{"compound": "a-InGaZnO₄ at a low density of 5.53 g/cm³", "system": "O atom (bonded to 3 In and 1 Zn; 2.78 Å from the defect) at interstitial H (charge +1; as a hydroxyl; nearest metals In at 2.6 Å, Zn at 2.7 Å, In at 2.8 Å, Ga at 3.0 Å and In at 3.1 Å)", "method": "HSE06 on r2SCAN geometries", "remark": "such values missed their lab check; a learned potential made the glass", "¹⁷O quadrupolar coupling constant C_Q [MHz]": 2.03}
{"compound": "In-Zn-O in the amorphous phase (In:Zn at. ratio 1:2)", "system": "O atom (bonded to 2 In and 2 Zn; 2.90 Å from the defect) at an O vacancy (charge 0; the missing O was bonded to 2 In and 2 Zn; nearest metals In at 2.0 Å, Zn at 2.0 Å, Zn at 2.1 Å, In at 2.4 Å and Zn at 3.4 Å)", "method": "LAK on r2SCAN geometries", "remark": "such values missed their lab check; a learned potential made the glass; it may ionize in a larger cell", "¹⁷O quadrupolar coupling constant C_Q [MHz]": 3.31}
{"compound": "amorphous In-Ga-Zn-O (In:Ga:Zn = 3:1:2)", "system": "O atom (bonded to 1 In, 1 Ga and 2 Zn; 2.85 Å from the defect) at an O vacancy (charge +2; the missing O was bonded to 1 In, 1 Ga and 2 Zn; nearest metals Zn at 2.0 Å, Zn at 2.3 Å, In at 2.6 Å, Ga at 2.6 Å and In at 3.3 Å)", "method": "r²SCAN", "remark": "such values missed their lab check; a learned potential made the glass", "¹⁷O quadrupolar coupling constant C_Q [MHz]": -2.94, "electric-field-gradient (EFG) asymmetry η": 0.27}
{"compound": "Ga-Zn-O in the amorphous phase (Ga:Zn at. ratio 1:2)", "system": "O atom (bonded to 1 Ga and 3 Zn; 2.89 Å from the defect) at interstitial H (charge -1; as H on metal; nearest metals Zn at 1.7 Å, Zn at 1.7 Å, Zn at 2.8 Å, Ga at 2.8 Å and Zn at 3.1 Å)", "method": "HSE06 on r2SCAN geometries", "remark": "such values missed their lab check; a learned potential made the glass; usually not the lowest form at this charge", "¹⁷O quadrupolar coupling constant C_Q [MHz]": 3.53}
{"compound": "amorphous In-Ga-Zn-O (In:Ga:Zn = 3:1:1)", "system": "O atom (bonded to 4 In; 3.68 Å from the defect) at interstitial H (charge -1; as a hydroxyl; nearest metals In at 2.7 Å, In at 2.7 Å, In at 2.9 Å, In at 3.0 Å and Ga at 3.0 Å)", "method": "r²SCAN", "remark": "such values missed their lab check; a learned potential made the glass; metals trap two of the electrons, and in HSE06 such forms are almost never as stable as charge +1", "¹⁷O quadrupolar coupling constant C_Q [MHz]": 2.29, "electric-field-gradient (EFG) asymmetry η": 0.56}
{"compound": "amorphous In-Ga-Zn oxide (In:Ga:Zn = 2:2:1)", "system": "O atom (bonded to 3 In and 1 Ga at 1.95 to 2.48 Å), defect-free, quenched sample 7", "method": "LAK on r2SCAN geometries", "remark": "such values missed their lab check; a learned potential made the glass", "¹⁷O quadrupolar coupling constant C_Q [MHz]": 3.27}
{"compound": "amorphous Ga2O3", "system": "O atom (bonded to 3 Ga; 2.59 Å from the defect) at interstitial H (charge -1; as H on metal; nearest metals Ga at 1.5 Å, Ga at 1.9 Å, Ga at 2.9 Å, Ga at 3.2 Å and Ga at 3.3 Å)", "method": "HSE06 on r2SCAN geometries", "remark": "such values missed their lab check; a learned potential made the glass; usually not the lowest form at this charge", "¹⁷O quadrupolar coupling constant C_Q [MHz]": 5.54}
{"compound": "Ga-Zn-O in the amorphous phase (Ga:Zn at. ratio 1:5)", "system": "O atom (bonded to 1 Ga and 3 Zn; 2.89 Å from the defect) at an O vacancy (charge +2; the missing O was bonded to 1 Ga and 2 Zn; nearest metals Zn at 2.0 Å, Ga at 2.0 Å, Zn at 2.5 Å, Zn at 3.2 Å and Ga at 3.2 Å)", "method": "LAK on r2SCAN geometries", "remark": "such values missed their lab check; a learned potential made the glass", "¹⁷O quadrupolar coupling constant C_Q [MHz]": -2.87}
{"compound": "In-Ga-O in the amorphous phase (In:Ga at. ratio 2:1)", "system": "O atom (bonded to 2 In and 1 Ga; 2.30 Å from the defect) at an O vacancy holding one H (charge +1; as H on metal; the missing O was bonded to 2 In and 1 Ga; nearest metals Ga at 1.9 Å, In at 2.0 Å, In at 2.1 Å, Ga at 3.4 Å and In at 3.6 Å)", "method": "r²SCAN", "remark": "such values missed their lab check; a learned potential made the glass", "¹⁷O quadrupolar coupling constant C_Q [MHz]": 3.63, "electric-field-gradient (EFG) asymmetry η": 0.68}
{"compound": "In-Zn-O in the amorphous phase (In:Zn at. ratio 1:1)", "system": "O atom (bonded to 3 In and 1 Zn; 2.67 Å from the defect) at an O vacancy holding two H (charge +2; as one H on metal and a hydroxyl; the missing O was bonded to 3 In and 1 Zn; nearest metals Zn at 1.9 Å, In at 2.2 Å, In at 2.2 Å, In at 2.7 Å and Zn at 3.3 Å)", "method": "r²SCAN", "remark": "such values missed their lab check; a learned potential made the glass; the structure isn't a minimum in HSE06; the sign means little, as η is near 1", "¹⁷O quadrupolar coupling constant C_Q [MHz]": 2.67, "electric-field-gradient (EFG) asymmetry η": 0.91}
{"compound": "amorphous In-Ga-Zn oxide (In:Ga:Zn = 2:1:2)", "system": "O atom (bonded to 2 In and 2 Zn; 3.02 Å from the defect) at an O vacancy holding one H (charge -1; as H on metal; the missing O was bonded to 1 In, 1 Ga and 1 Zn; nearest metals Ga at 1.8 Å, Zn at 2.0 Å, In at 2.5 Å, Zn at 3.0 Å and Zn at 3.3 Å)", "method": "r²SCAN", "remark": "such values missed their lab check; a learned potential made the glass; it may ionize in a larger cell; metals trap two of the electrons, and in HSE06 such forms are almost never as stable as charge +1; includes a lasting rearrangement of the glass", "¹⁷O quadrupolar coupling constant C_Q [MHz]": 2.77, "electric-field-gradient (EFG) asymmetry η": 0.38}
{"compound": "amorphous In-Ga-Zn-O (In:Ga:Zn = 1:3:6)", "system": "O atom (bonded to 1 Ga and 2 Zn; 3.81 Å from the defect) at interstitial H (charge +1; as a hydroxyl; nearest metals Ga at 2.4 Å, Zn at 2.6 Å, Zn at 2.7 Å, Zn at 2.8 Å and Ga at 3.2 Å)", "method": "HSE06 on r2SCAN geometries", "remark": "such values missed their lab check; a learned potential made the glass", "¹⁷O quadrupolar coupling constant C_Q [MHz]": 2.59}
{"compound": "In-Ga-O in the amorphous phase (In:Ga at. ratio 3:1)", "system": "O atom (bonded to 2 In and 1 Ga at 1.82 to 2.22 Å), pristine structure from quench run 4", "method": "LAK on r2SCAN geometries", "remark": "such values missed their lab check; a learned potential made the glass", "¹⁷O quadrupolar coupling constant C_Q [MHz]": 3.38}
{"compound": "In-Zn-O in the amorphous phase (In:Zn at. ratio 1:3)", "system": "O atom (bonded to 1 In and 3 Zn; 2.87 Å from the defect) at interstitial H (charge +1; as a hydroxyl; nearest metals Zn at 2.4 Å, Zn at 2.4 Å, Zn at 2.4 Å, In at 2.5 Å and In at 2.7 Å)", "method": "r²SCAN", "remark": "such values missed their lab check; a learned potential made the glass", "¹⁷O quadrupolar coupling constant C_Q [MHz]": -2.63, "electric-field-gradient (EFG) asymmetry η": 0.61}
{"compound": "amorphous In-Ga-Zn-O (In:Ga:Zn = 2:1:1)", "system": "O atom (bonded to 1 Ga and 3 Zn; 2.33 Å from the defect) at interstitial H (charge -1; as H on metal; nearest metals In at 1.8 Å, Zn at 1.9 Å, Zn at 1.9 Å, Zn at 2.3 Å and Ga at 3.2 Å)", "method": "LAK on r2SCAN geometries", "remark": "such values missed their lab check; a learned potential made the glass; usually not the lowest form at this charge", "¹⁷O quadrupolar coupling constant C_Q [MHz]": 3.40}
{"compound": "amorphous In-Ga-Zn-O (In:Ga:Zn = 2:1:3)", "system": "O atom (bonded to 2 In and 2 Zn; 3.07 Å from the defect) at interstitial H (charge +1; as a hydroxyl; nearest metals Zn at 2.3 Å, Zn at 2.3 Å, Zn at 2.7 Å, Zn at 2.7 Å and Ga at 2.8 Å)", "method": "HSE06 on r2SCAN geometries", "remark": "such values missed their lab check; a learned potential made the glass", "¹⁷O quadrupolar coupling constant C_Q [MHz]": 3.27}
{"compound": "amorphous In-Ga-Zn oxide (In:Ga:Zn = 1:2:1)", "system": "O atom (bonded to 2 Ga and 1 Zn; to 3 Ga and 1 Zn without the defect; 2.66 Å from the defect) at an O vacancy holding two H (charge 0; as two H on metals; the missing O was bonded to 1 In, 2 Ga and 1 Zn; nearest metals Ga at 1.8 Å, Ga at 2.1 Å, In at 2.1 Å, Zn at 2.6 Å and Zn at 3.6 Å)", "method": "HSE06 on r2SCAN geometries", "remark": "such values missed their lab check; a learned potential made the glass", "¹⁷O quadrupolar coupling constant C_Q [MHz]": -4.81}
{"compound": "amorphous In-Ga-Zn oxide (In:Ga:Zn = 4:2:3)", "system": "O atom (bonded to 1 In and 2 Zn; 3.53 Å from the defect) at interstitial H (charge +1; as a hydroxyl; nearest metals In at 2.6 Å, In at 2.6 Å, In at 2.7 Å, Ga at 2.8 Å and In at 3.0 Å)", "method": "LAK on r2SCAN geometries", "remark": "such values missed their lab check; a learned potential made the glass", "¹⁷O quadrupolar coupling constant C_Q [MHz]": 3.88}
{"compound": "In-Ga-O in the amorphous phase (In:Ga at. ratio 1:2)", "system": "O atom (neighbours Ga at 1.88 Å (which has 5 O), Ga at 1.91 Å (5 O), In at 2.02 Å (5 O); 2.51 Å from the defect) at an O vacancy holding one H (charge -1; as H on metal; the missing O was bonded to 2 In and 2 Ga; nearest metals Ga at 1.9 Å, Ga at 2.4 Å, In at 2.5 Å, In at 2.6 Å and In at 2.7 Å)", "method": "r²SCAN", "remark": "such values missed their lab check; a learned potential made the glass; metals trap two of the electrons, and in HSE06 such forms are almost never as stable as charge +1", "¹⁷O quadrupolar coupling constant C_Q [MHz]": 5.65, "electric-field-gradient (EFG) asymmetry η": 0.07}
{"compound": "amorphous In-Zn oxide (In:Zn = 2:1)", "system": "O atom (bonded to 3 In and 1 Zn; 3.36 Å from the defect) at an O vacancy holding one H (charge -1; as H on metal; the missing O was bonded to 3 In and 1 Zn; nearest metals Zn at 1.8 Å, In at 1.8 Å, In at 2.2 Å, Zn at 2.9 Å and In at 3.2 Å)", "method": "LAK on r2SCAN geometries", "remark": "such values missed their lab check; a learned potential made the glass; it may ionize in a larger cell; metals trap two of the electrons, and in HSE06 such forms are almost never as stable as charge +1", "¹⁷O quadrupolar coupling constant C_Q [MHz]": 3.47}
{"compound": "Ga-Zn-O in the amorphous phase (Ga:Zn at. ratio 5:1)", "system": "O atom (bonded to 1 Ga and 2 Zn; 3.15 Å from the defect) at an O vacancy holding two H (charge +2; as one H on metal and a hydroxyl; the missing O was bonded to 3 Ga; nearest metals Ga at 1.8 Å, Ga at 1.9 Å, Ga at 2.2 Å, Ga at 3.4 Å and Ga at 3.7 Å)", "method": "r²SCAN", "remark": "such values missed their lab check; a learned potential made the glass", "¹⁷O quadrupolar coupling constant C_Q [MHz]": 4.81, "electric-field-gradient (EFG) asymmetry η": 0.77}
{"compound": "amorphous In-Zn oxide (In:Zn = 5:1)", "system": "O atom (bonded to 3 In at 2.01 to 2.09 Å), defect-free, quenched sample 1", "method": "HSE06 on r2SCAN geometries", "remark": "such values missed their lab check; a learned potential made the glass", "¹⁷O quadrupolar coupling constant C_Q [MHz]": 6.46}
{"compound": "amorphous In-Ga-Zn-O (In:Ga:Zn = 3:2:1)", "system": "O atom (bonded to 2 In and 2 Ga at 1.86 to 2.45 Å), pristine structure from quench run 1", "method": "r²SCAN", "remark": "such values missed their lab check; a learned potential made the glass", "¹⁷O quadrupolar coupling constant C_Q [MHz]": -2.79, "electric-field-gradient (EFG) asymmetry η": 0.55}
{"compound": "In-Ga-O in the amorphous phase (In:Ga at. ratio 1:1)", "system": "O atom (bonded to 2 In and 1 Ga; to 3 In and 1 Ga without the defect; 3.24 Å from the defect) at an O vacancy (charge 0; the missing O was bonded to 2 In and 1 Ga; nearest metals In at 1.6 Å, In at 1.8 Å, Ga at 2.2 Å, Ga at 3.6 Å and Ga at 3.7 Å)", "method": "r²SCAN", "remark": "such values missed their lab check; a learned potential made the glass", "¹⁷O quadrupolar coupling constant C_Q [MHz]": 3.63, "electric-field-gradient (EFG) asymmetry η": 0.46}